DFT results

Crystal; Space group; Functional; V/N [Å³ per atom]
Hf3O; P312; MACE-MPA-0 (machine-learned potential); 17